According to PBEsol, CsLiS (P$\bar{6}$m2) has an isotropic shear modulus μ (Hill approximation) of 16.03 GPa, an E$_{Hill}$ of 39.95 GPa, a C$_{11}$ of 50.69 GPa, a C$_{12}$ of 17.84 GPa and a C$_{13}$ of 11.51 GPa.
At the PBEsol level, Ta$_2$W$_3$CN$_4$ (P3m1) shows a C$_{33}$ of 813.2 GPa, a C$_{44}$ of 177.4 GPa, a Poisson's ratio (Hill) of 0.265, an isotropic aggregate V$_P$ of 6.547 km s⁻¹, a v$_t$ (polycrystal) of 3.700 km s⁻¹ and a Debye temperature (elastic) of 562.7 K.
At the r2SCAN level, Ac$_4$Se$_3$SBr$_4$ (I$\bar{4}$2m) shows a ΔH$_f$ of -2.45 eV atom⁻¹.
At the HSE06 level, MoRu$_2$ (Cmcm) shows a volume per atom of 13.9 Å³ per atom.
According to r2SCAN+rVV10, Au$_2$Ga$_2$P$_2$SbAs (P2) has an electronic density of states near the Fermi level (within about 0.2 eV) of 0.298 states/eV per atom.
At the PBEsol level, Mg$_2$SSe (R$\bar{3}$m) (+1% biaxial strain in the (0001) plane) shows a lowest Γ-point phonon frequency excluding acoustic modes (imaginary reported as negative) of 131.8 cm⁻¹, a lattice thermal conductivity at 300 K, averaged over x, y and z of 4.900 W/m·K, a lattice thermal conductivity perpendicular to the c axis at 300 K of 4.767 W/m·K, a c-axis component of the lattice thermal conductivity tensor at 300 K of 5.165 W/m·K and an average lattice thermal conductivity of the isotopically pure crystal at 300 K of 5.023 W/m·K.
According to MACE-MPA-0 (machine-learned potential), PtAg$_3$ (Pm$\bar{3}$m) (+1% uniaxial strain along [001]) has a strain energy per atom of 0.348 meV per atom and a uniaxial stress (tension positive) of 0.661 GPa.
According to PBEsol, Cs$_2$SiClBr$_5$ (I4mm) (remark: doubtful) has a m$_h$* (harmonic average over directions) of 1.183 m_e.
According to PET-MAD-S 1.6 (machine-learned potential), HfMo$_2$VC$_4$ (P4/mmm) has a lowest Γ-point phonon frequency excluding acoustic modes (imaginary reported as negative) of -175.6 cm⁻¹.
According to LDA, Ti$_2$Co (I4/mmm) (at 8 GPa) has a net magnetization of 0.00 μB per atom.
According to PBEsol, PbCdSn$_2$Se$_4$ (Pmmm) (+3.38% shear strain between [100] and [010]) has a calculated bandgap energy of 0.00 eV.
According to PBEsol, Ba$_2$CrNbO$_6$ (Fm$\bar{3}$m) (remark: not the ground state) has a calculated bandgap energy of 0.54 eV.
According to HSEsol+SOC, Ta$_3$VC$_2$Si$_2$ (Pm) has a calculated bandgap energy of 0.00 eV.
According to optB88-vdW, AgSc$_2$AsSe$_2$ (I$\bar{4}$m2) (+3% uniaxial strain along [100], other dimensions held) has a strain energy per atom of 5.184 meV per atom and a uniaxial stress (tension positive) of 1.961 GPa.
According to r2SCAN, InGaN2 (P3m1) (at 1.5 GPa) (remark: without LO-TO splitting) has a highest phonon wavenumber at q = 0 (without LO–TO splitting) of 670 cm⁻¹.
According to r2SCAN, MgSc2SeSTe2 (P1, no. 1) has an electron band mass of 1.27 m_e.
According to PBEsol, HgI$_3$ (C2) has a volume per atom of 42.2 Å³ per atom.
At the BEEF-vdW level, SrCu2O3 (Pmmn) (-1.5% uniaxial strain along [001]) shows an electronic density of states near the Fermi level (within about 0.4 eV) of 0.328 states/eV per atom, a strain energy per atom of 1.106 meV per atom and a uniaxial stress (tension positive) of -1.403 GPa.
At the LDA level, In$_3$AlSbAs$_3$ (Cm) (remark: doubtful: it includes the strain energy of another functional's geometry) shows a ΔH$_f$ of -0.20 eV atom⁻¹.
According to HSE06, Au3C (R-3m) has a calculated bandgap energy of 0.00 eV.
According to PBEsol, Mg2SiSe4 (Fd-3m) has an isotropic shear modulus μ (Hill approximation) of 29.02 GPa, an E$_{Hill}$ of 75.68 GPa, a C$_{11}$ of 94.18 GPa, a C$_{12}$ of 49.39 GPa, a C$_{44}$ of 34.51 GPa and a Poisson's ratio (Hill) of 0.304.
At the r2SCAN level, SiTe2 (I-42d) shows a calculated direct band gap of 1.771 eV.
At the MACE-MPA-0 (machine-learned potential) level, Ca$_2$Tl$_3$Al (Cm) shows a bulk elastic modulus of 33 GPa.
At the PBEsol level, HfRuAl$_2$ (F$\bar{4}$3m) (remark: doubtful: the gap is so narrow that the bands may be crossed or inverted) shows a calculated bandgap energy of 0.04 eV.
According to r2SCAN+SOC, body-centered tetragonal In (-1.5% biaxial strain in the (100) plane) (remark: doubtful) has a strain energy per atom of 2.798 meV per atom.
At the r2SCAN-L level, CaZnO$_2$ (P$\bar{4}$m2) shows a m$_h$* (harmonic average over directions) of 3.466 m_e.
At the LDA level, Zn$_3$Se$_2$O (Cmc2$_1$) shows a calculated bandgap energy of 0.83 eV.
At the HSE06 level, SrAlSi$_2$ (P$\bar{3}$m1) (on the lattice of LaAlSi2) (remark: doubtful) shows an electronic density of states near the Fermi level (within about 0.2 eV) of 0.187 states/eV per atom.
At the evGW@r2SCAN level, AgLi$_2$LaP$_2$ (P$\bar{3}$m1) shows a calculated direct band gap of 0.780 eV.
At the SCAN+rVV10 level, Cd$_4$Zn$_2$Se$_3$STe$_2$ (C2) (remark: doubtful: it includes the strain energy of another functional's geometry) shows a ΔH$_f$ of -0.60 eV atom⁻¹.
At the r2SCAN+rVV10 level, MgCdHgS$_3$ (Imm2) (remark: doubtful: it includes the strain energy of another functional's geometry) shows a ΔH$_f$ of -0.90 eV atom⁻¹.
At the AM05 level, VAu (P4/nmm) (remark: doubtful) shows an average Fermi velocity of 2.230 10⁵ m/s.